DFT results

* Sc<sub>5</sub>Se<sub>4</sub>Si in I4/m: PBEsol density of states within about 0.2 eV of the Fermi level 0.474 states/eV per atom, shear modulus (Hill average) 51.39 GPa, Young's modulus (Hill average) 128.9 GPa, elastic constant C11 180.1 GPa, elastic constant C12 49.74 GPa, elastic constant C13 26.92 GPa
* MgLi2SiS4 in I-42m: LDA hole mass (harmonic mean over directions) 1.427 m_e
* AsGa<sub>2</sub>In<sub>3</sub>Sb<sub>4</sub> in Cm: HSE06 (remark: doubtful: it includes the strain energy of another functional's geometry) formation energy -0.25 eV/atom
* C<sub>3</sub>Si<sub>11</sub> in Cm, point defect H<sub>i</sub><sup>0</sup>, 42 atoms/cell: HSE06 density of states within about 0.4 eV of the Fermi level 0.085 states/eV per atom
* hcp Rb, point defect Va<sub>Rb</sub><sup>0</sup>, 36-atom cell, μ<sub>i</sub> = μ<sub>i</sub>(pure element): MACE-MPA-0 (machine-learned potential) formation energy 0.18 eV [measured: Rb (Im-3m): vacancy formation energy 0.27 eV]
* zinc-blende MgSe, point defect Cr<sub>Mg</sub>, x_Cr = 3.7%: HSE06 (remark: doubtful: differences from other cells or methods may come from unequal k-meshes, smearings or other settings) theoretical widest gap near the Fermi level 2.047 eV, theoretical gap between filled and empty levels 2.047 eV [measured: undoped MgSe (zinc blende, F-43m): band gap 4.05 eV (300 K)]
* Zr5Te4 in I4/m, Ca substituting for Zr (12-fold site), 1 in 15: MS1 density of states within about 0.4 eV of the Fermi level 0.673 states/eV per atom
* hexagonal ZnIn2S4 in P-3m1, Hg substituting for In (6-fold site), 1 in 12: HSE06+D3(BJ) (remark: doubtful) theoretical widest gap near the Fermi level 0.691 eV, net spin moment of the cell 1 μB [measured: undoped ZnIn2S4 (phase not stated): band gap 2.4 eV]